| formula | system | functional | remark | result |
|---|---|---|---|---|
| cluster of 6 Rh atoms on freestanding single-layer MoS2 with one S vacancy per 16 top-layer S sites | lowest form found, unreacted with the surface | rev-vdW-DF2 | the same calculation in r2SCAN+rVV10 missed its lab check; each separated part has a vacancy of its own; rests on an intact structure that is metastable against reacting with the surface; the program warned about an electronic state | Eb/n relative to isolated adatoms (positive = attractive) -0.53 eV; adatom detachment energy (one atom, final state an isolated adatom) -0.38 eV; fragmentation energy into adsorbed clusters of 4 and 2 atoms -0.21 eV; fragmentation energy into adsorbed clusters of 3 and 3 atoms -1.01 eV |
| Fe3 cluster on Ru(0001) | lowest form found, unreacted with the surface | RPBE | the same calculation in r2SCAN+rVV10 missed its lab check; its magnetic state differs between methods | Eb/n relative to isolated adatoms (positive = attractive) 0.10 eV; adatom detachment energy (one atom, final state an isolated adatom) 0.23 eV; excess energy per atom relative to the bulk metal 0.43 eV; E_bind per atom, free-atom reference (positive = stable) 3.84 eV |
| Pt_4 cluster on the clean W-terminated WC(0001) surface | lowest form found, unreacted with the surface | PBEsol | the same calculation in r2SCAN+rVV10 missed its lab check; a larger cell may hold a lower, longer shape | Eb/n relative to isolated adatoms (positive = attractive) 0.12 eV; adatom detachment energy (one atom, final state an isolated adatom) 0.19 eV; excess energy per atom relative to the bulk metal -0.67 eV; fragmentation energy into adsorbed clusters of 2 and 2 atoms 0.35 eV |
| Mo_2 cluster on TiN(111) with O at 100% of the next-layer N sites | lowest form found, unreacted with the surface | PBEsol | the same calculation in r2SCAN+rVV10 missed its lab check; an idealized termination | Eb/n relative to isolated adatoms (positive = attractive) -0.21 eV; adatom detachment energy (one atom, final state an isolated adatom) -0.43 eV; excess energy per atom relative to the bulk metal 3.34 eV; E_bind per atom, free-atom reference (positive = stable) 3.77 eV |
| a 3-atom Ir cluster on bare monoclinic HfO2(-111) | lowest form found, unreacted with the surface | rev-vdW-DF2 | the same calculation in r2SCAN+rVV10 missed its lab check; rests on an intact structure that is metastable against reacting with the surface | Eb/n relative to isolated adatoms (positive = attractive) 1.84 eV; adatom detachment energy (one atom, final state an isolated adatom) 2.93 eV; excess energy per atom relative to the bulk metal 2.80 eV; E_bind per atom, free-atom reference (positive = stable) 4.91 eV |
| Rh_3 on clean rutile TiO2(110) | lowest form found, unreacted with the surface | rev-vdW-DF2 | the same calculation in r2SCAN+rVV10 missed its lab check; depends on the slab's thickness | Eb/n relative to isolated adatoms (positive = attractive) 0.84 eV; adatom detachment energy (one atom, final state an isolated adatom) 1.11 eV; excess energy per atom relative to the bulk metal 2.43 eV; E_bind per atom, free-atom reference (positive = stable) 3.68 eV |
| cluster of 6 W atoms on the bare (010) surface of α-MoO3 | lowest form found, unreacted with the surface | r²SCAN+rVV10 | this method missed its lab check; an atom lies within the surface; includes the cost of raising sunken adatoms to the surface; rests on an intact structure that is metastable against reacting with the surface | Eb/n relative to isolated adatoms (positive = attractive) -0.59 eV |
| Mo cluster (n = 5) deposited on α-cristobalite SiO2(101) with 4.9 Q³ (single) silanols per nm² | lowest form found, unreacted with the surface | r²SCAN+rVV10 | this method missed its lab check; may include a change of the surface itself; rests on an intact structure that is metastable against reacting with the surface | Eb/n relative to isolated adatoms (positive = attractive) 2.39 eV; adatom detachment energy (one atom, final state an isolated adatom) 3.42 eV; excess energy per atom relative to the bulk metal 3.22 eV; E_bind per atom, free-atom reference (positive = stable) 2.77 eV; fragmentation energy into adsorbed clusters of 3 and 2 atoms 4.41 eV |